DFT results

Within r²SCAN-D4/SMD//B3LYP-D4, neutral Si–N hydrolysis of Si(NH2)2F-NHSiH3 (Si3N4 cluster model) in water (6 additional explicit water molecules, pure water, associative mechanism) (remark: this method missed its lab check) is found to have a ΔG(separated reactants → reactant complex) at 25 °C of 11.1 kJ mol⁻¹, a ΔG_TS1 relative to the sum of the isolated reactants (Si–O bond making, T = 25 °C) of 36.7 kJ mol⁻¹, a G_rel of the 1st intermediate (adduct, T = 25 °C, referenced to separated reactants) of 23.8 kJ mol⁻¹, a G(INT2, adduct) − G(separated reactants) at 25 °C of 37.6 kJ mol⁻¹, a relative Gibbs energy of intermediate 3 (adduct, 25 °C, separated reactants = 0) of -37.8 kJ mol⁻¹ and a relative Gibbs energy of TS4 (hydrogen transfer, 25 °C, separated reactants taken as zero) of 7.2 kJ mol⁻¹.
the reaction of Si(OH)2F–OSi(OH)3 (model compound for SiO2) with H3PO4 and the H3O⁺ ion that cleaves the Si–O linkage in water (associative reaction path, 1 M etchant as a preformed complex, 3 added explicit waters) was studied in PBE0-D3(BJ)/SMD//B3LYP-D4 (remark: this method missed its lab check), where its ΔG(separated reactants → reactant complex) at 25 °C equals -7.2 kJ mol⁻¹, its ΔG_TS1 relative to the sum of the isolated reactants (Si–O bond making, T = 25 °C) equals 40.6 kJ mol⁻¹, its G_rel of the 1st intermediate (adduct, T = 25 °C, referenced to separated reactants) equals 27.2 kJ mol⁻¹, its Gibbs free energy of the second transition state (H transfer) relative to the separated reactants at 25 °C equals 50.7 kJ mol⁻¹, its G(INT2, adduct) − G(separated reactants) at 25 °C equals 45.9 kJ mol⁻¹ and its G_rel of the 3rd TS (Si-O bond-breaking step, T = 25 °C, zero at isolated reactants) equals 46.7 kJ mol⁻¹.
the aqueous-phase reaction of OH⁻ with Si(OH)3-SiH3 (Si cluster model) that breaks the Si-Si bond (no further explicit waters, etchant at 1 mol/L, associative path) was studied in r²SCAN-D4/SMD//B3LYP-D4 (remark: this method missed its lab check; with so few waters the separated reactants lie too high, so the etchant seems too reactive), where its ΔG(separated reactants → reactant complex) at 25 °C equals -64.9 kJ mol⁻¹, its ΔG_TS1 relative to the sum of the isolated reactants (Si–O bond making, T = 25 °C) equals -7.0 kJ mol⁻¹, its G_rel of the 1st intermediate (adduct, T = 25 °C, referenced to separated reactants) equals -42.1 kJ mol⁻¹, its relative free energy of the bond-cleaved second intermediate bearing a new group on its center (25 °C, sum of isolated reactants set to zero) equals -84.3 kJ mol⁻¹, its Gibbs energy ΔG of transition state 3 (hydrogen transfer step) with respect to infinitely separated reactants at 25 °C equals -83.2 kJ mol⁻¹ and its free energy of the product complex with respect to the isolated reactants at 25 °C equals -146.9 kJ mol⁻¹.
Within DLPNO-CCSD(T)/CBS//B3LYP-D4 plus ωB97M-V/SMD solvation, the aqueous cleavage of the Si-F bond of Si(OH)3-F by water (helped by F⁻) (3 additional explicit water molecules, 1 M etchant, associative mechanism) (remark: this method missed its lab check) is found to have a ΔG(separated reactants → reactant complex) at 25 °C of 5.9 kJ mol⁻¹, a ΔG_TS1 relative to the sum of the isolated reactants (Si–O bond making, T = 25 °C) of 39.0 kJ mol⁻¹, a G_rel of the 1st intermediate (adduct, T = 25 °C, referenced to separated reactants) of 33.8 kJ mol⁻¹, a G(INT2, adduct) − G(separated reactants) at 25 °C of 35.2 kJ mol⁻¹, a Gibbs free energy change from the isolated reactants to the third transition state (coupled Si-F cleavage and H transfer) at 25 °C of 66.7 kJ mol⁻¹ and a free energy of the product complex with respect to the isolated reactants at 25 °C of 34.3 kJ mol⁻¹.
Within ωB97M-V/C-PCM//B3LYP-D4, HCl-induced splitting of GaF2(H2O)-OGa(OH)2(H2O) (Ga2O3 model cluster) at its Ga–O bond under aqueous conditions (3 additional explicit water molecules, 1 M preassociated etchant, incoming ligand binds to the metal first) (remark: this method missed its lab check; includes the metal's uptake of water; the metal may hold too few waters; forms with a further bridge, which can be much lower, were left out) is found to have a ΔG(separated reactants → reactant complex) at 25 °C of -52.3 kJ mol⁻¹, a ΔG_TS1 relative to the sum of the isolated reactants (Ga–Cl bond making, T = 25 °C) of -1.5 kJ mol⁻¹, a Gibbs energy with respect to the infinitely separated reactants of the intermediate with the bond intact and a new group other than water coordinated to the metal at 25 °C of -51.7 kJ mol⁻¹, a G(TS2) − G(separated reactants) for the Ga–O bond-breaking step at 25 °C of -35.5 kJ mol⁻¹ and a free energy of the product complex with respect to the isolated reactants at 25 °C of -34.1 kJ mol⁻¹.
the aqueous cleavage of the Zn-O bond of Zn(OH)(H2O)2-OIn(OH)2(H2O) (a cluster model of an oxide of In, Ga, Zn or Sn, such as IGZO or ITO) by water (pure-water hydrolysis, 3 explicit water molecules added) was studied in LC-ωPBE-D3(BJ)/SMD//B3LYP-D4 (remark: this method missed its lab check; includes the metal's uptake of water; the metal may hold too few waters; forms with a further bridge, which can be much lower, were left out), where its ΔG(separated reactants → reactant complex) at 25 °C equals -4.6 kJ mol⁻¹, its G(TS) − ΣG(isolated reactants) for Zn–O bond cleavage at 25 °C equals 33.6 kJ mol⁻¹ and its free energy of the product complex with respect to the isolated reactants at 25 °C equals 8.3 kJ mol⁻¹.
the aqueous cleavage of the Si-Ge bond of SiH2(OH)-GeH3 (a cluster model of SiGe) by HF (3 further explicit waters, etchant at 1 mol/L, associative path) was studied in PBE0-D3(BJ)/SMD//B3LYP-D4 (remark: this method missed its lab check), where its ΔG(separated reactants → reactant complex) at 25 °C equals 15.3 kJ mol⁻¹, its G_rel of the 1st intermediate (adduct, T = 25 °C, referenced to separated reactants) equals 56.0 kJ mol⁻¹, its G(TS2) − G(separated reactants) for the Si–Ge bond-breaking step at 25 °C equals 64.7 kJ mol⁻¹, its relative free energy of the bond-cleaved second intermediate bearing a new group on its center (25 °C, sum of isolated reactants set to zero) equals 51.9 kJ mol⁻¹ and its free energy of the product complex with respect to the isolated reactants at 25 °C equals -71.1 kJ mol⁻¹.
the oxidation of the In–Sb bond in the InSb cluster model InCl2(H2O)-SbH2 by Br2 in aqueous solution (+3 explicit H2O, 1 M etchant, 1-step oxidation) was studied in LC-ωPBE-D3(BJ)/SMD//B3LYP-D4 (remark: this method missed its lab check; includes the metal's uptake of water; the metal may hold too few waters), where its ΔG(separated reactants → reactant complex) at 25 °C equals 46.6 kJ mol⁻¹ and its free energy of the product complex with respect to the isolated reactants at 25 °C equals -240.9 kJ mol⁻¹.
Within DLPNO-CCSD(T)/CBS//B3LYP-D4 plus ωB97M-V/SMD solvation, the aqueous reaction of HF with Si(NH2)2F–NHSiH3 (a molecular model of silicon nitride) to cleave the Si–N linkage (2 additional explicit water molecules, 1 M etchant, associative mechanism) (remark: this method missed its lab check) is found to have a ΔG(separated reactants → reactant complex) at 25 °C of 28.3 kJ mol⁻¹, a G_rel of the 1st intermediate (adduct, T = 25 °C, referenced to separated reactants) of -49.7 kJ mol⁻¹, a G(TS2) − G(separated reactants) at 25 °C (TS2: Si–O formation + 2 H transfers) of 17.3 kJ mol⁻¹, a G(INT2, adduct) − G(separated reactants) at 25 °C of -81.2 kJ mol⁻¹, a relative Gibbs energy of intermediate 3 (adduct, 25 °C, separated reactants = 0) of -26.1 kJ mol⁻¹ and a relative Gibbs energy of TS4 (hydrogen transfer, 25 °C, separated reactants taken as zero) of -23.2 kJ mol⁻¹.
the aqueous cleavage of the Ga-P bond of Ga(OH)2(H2O)-PH2 (a cluster model of GaP) by OH⁻ (4 further explicit waters, etchant at 1 mol/L, hydrolysis) was studied in PBE0-D3(BJ)/SMD//B3LYP-D4 (remark: this method missed its lab check; includes the metal's uptake of water; the metal may hold too few waters), where its ΔG(separated reactants → reactant complex) at 25 °C equals -56.8 kJ mol⁻¹, its Gibbs energy of the intermediate relative to the separated reactants (with the bond broken and no new group other than water on the metal, 25 °C) equals 16.4 kJ/mol and its free energy of the product complex with respect to the isolated reactants at 25 °C equals -51.0 kJ mol⁻¹.
Within ωB97M-V/C-PCM//B3LYP-D4, aqueous Si–Si bond cleavage in Si(OH)3-SiH3 (a cluster model of silicon) by H2O with the assistance of NH3 (3 additional explicit water molecules, 1 M etchant, associative mechanism) (remark: this method missed its lab check) is found to have a ΔG(separated reactants → reactant complex) at 25 °C of 17.3 kJ mol⁻¹, a ΔG_TS1 relative to the sum of the isolated reactants (Si–O bond making, T = 25 °C) of 66.8 kJ mol⁻¹, a G_rel of the 1st intermediate (adduct, T = 25 °C, referenced to separated reactants) of 49.8 kJ mol⁻¹, a ΔG‡ of TS2 (Si–Si scission, 25 °C) measured from the separated reactants of 50.8 kJ mol⁻¹, a relative free energy of the bond-cleaved second intermediate bearing a new group on its center (25 °C, sum of isolated reactants set to zero) of 19.6 kJ mol⁻¹ and a Gibbs energy ΔG of transition state 3 (hydrogen transfer step) with respect to infinitely separated reactants at 25 °C of 27.1 kJ mol⁻¹.
the reaction of H3O⁺(aq) with the SiGe model cluster GeH2(SiH3)-SiH3 that hydrolyzes the Ge–Si bond (with 3 extra water molecules treated explicitly, 1 mol L⁻¹ etchant, direct pathway involving no adduct) was studied in PBE0-D3(BJ)/SMD//B3LYP-D4 (remark: this method missed its lab check), where its ΔG(separated reactants → reactant complex) at 25 °C equals 33.3 kJ mol⁻¹, its transition-state free energy at 25 °C for germanium–oxygen bond formation, germanium–silicon bond cleavage and 2 hydrogen transfers, referenced to infinitely separated reactants equals 198.6 kJ mol⁻¹ and its free energy of the product complex with respect to the isolated reactants at 25 °C equals 48.0 kJ mol⁻¹.